## MnFePtNi (Pmmm), +1.5% biaxial strain in the (010) plane
PBEsol results
remark: not the ground state
total magnetic moment per atom: 1.39 Bohr magnetons per atom

## dicalcium ruthenate (No. 64)
r²SCAN results
total magnetic moment per atom: 0.29 Bohr magnetons per atom

## NiAs-type chromium(II) telluride, sheared by +2.25% between the [112̄0] and [0001] axes
PBEsol results
total magnetic moment per atom: 1.91 Bohr magnetons per atom
experiment: unstrained CrTe (P63/mmc): saturation moment per atom 1.2 μB

## Sr₃LaVO₆ (No. 15)
r²SCAN results
total magnetic moment per atom: 0.18 Bohr magnetons per atom

## NaY₂FeO₆ (No. 148)
LDA results
total magnetic moment per atom: 0.30 Bohr magnetons per atom

## ferrous chromite (No. 227), under biaxial strain of -1% in the (001) plane
r2SCAN+rVV10 results
total magnetic moment per atom: 0.29 Bohr magnetons per atom
experiment: unstrained FeCr2O4 (spinel, Fd-3m): saturation moment per atom 0.12 μB (4 K)

## Co3Ag (I4/mmm), spins alternating (100) planes
PBE results
total magnetic moment per atom: 0.00 Bohr magnetons per atom

## CrTiNbN3 (P3m1), -3% biaxial strain in the (0001) plane
PBE results
remark: doubtful
total magnetic moment per atom: 0.36 Bohr magnetons per atom

## Eu2TeSe (R-3m)
r2SCAN+rVV10 results
total magnetic moment per atom: 3.50 Bohr magnetons per atom

## MnFe₂Ni₃ (No. 12)
PBE results
total magnetic moment per atom: 1.53 Bohr magnetons per atom

## K₂MnC₂O₆ (No. 43)
PBE+U results
total magnetic moment per atom: 0.00 Bohr magnetons per atom

## W₂TiVO₈ (No. 71), under biaxial strain of +2.4% in the (001) plane
LDA+U results
remark: not the ground state
total magnetic moment per atom: 0.21 Bohr magnetons per atom

## Ti2V6AgO13 (P1)
r²SCAN results
total magnetic moment per atom: 0.41 Bohr magnetons per atom

## Sc₃CoGe₃ (No. 62)
PBE results
total magnetic moment per atom: 0.00 Bohr magnetons per atom

## NaVO₂ (No. 12)
r²SCAN results
total magnetic moment per atom: 0.00 Bohr magnetons per atom

## CoNiAl2 (P4/mmm), +1.5% shear strain between [100] and [001]
PBE results
total magnetic moment per atom: 0.13 Bohr magnetons per atom